First-principles data

At the DFT (r2SCAN) level, interstitial Al in Hf7As4 in C2/m shows an E_bind (single Al interstitial) of -1.39 eV, an intercalation voltage for one added Al atom of -0.46 V, an effective volume of one added aluminum atom of 13.1 Å³ and a change in total cell magnetisation on addition of one aluminum atom of -1.76 Bohr magnetons.
At the DFT (r2SCAN) level, interstitial Al in Ge5Si11 in P1 (remark: may include the filling of a band) shows an E_bind (single Al interstitial) of -3.23 eV and an intercalation voltage for one added Al atom of -1.08 V.
According to DFT (r2SCAN), interstitial Al in Zr4N5 in C2/m (remark: with one Zr atom pushed out of its site, with the framework broken) has an E_bind (single Al interstitial) of 0.49 eV.
At the DFT (r2SCAN) level, Al in an interstitial position in Y2Ru2O7 in Fd-3m, cubic (remark: with the framework broken) shows an E_bind (single Al interstitial) of 1.63 eV.
At the DFT (r2SCAN) level, Al in an interstitial position in Co5Ga in C2/m, monoclinic (remark: with one Co atom pushed out of its site, with the framework broken) shows an E_bind (single Al interstitial) of -2.94 eV.
At the DFT (r2SCAN) level, interstitial Al in Zr7O8N4 in P1 (remark: may include the filling of a band) shows an E_bind (single Al interstitial) of -2.82 eV and an intercalation voltage for one added Al atom of -0.94 V.
At the DFT (r2SCAN) level, interstitial Al in Ti5Si3 in P63/mcm shows an E_bind (single Al interstitial) of -1.45 eV, an intercalation voltage for one added Al atom of -0.48 V, an effective volume of one added aluminum atom of 15.6 Å³ and a change in total cell magnetisation on addition of one aluminum atom of 0.42 Bohr magnetons.